- reaction IrCp(CO)2* → Ir(cyclo[CCHCHCHCH])(CO)2* + H* on Ir(111): r²SCAN+rVV10//rev-vdW-DF2 (remark: the same calculation in rev-vdW-DF2 missed its lab check; an adsorbate's ring lies on the surface, and has nearly left its metal) E$_{TS}$ − E$_{IS}$, with the adsorbed reactant as initial state 0.62 eV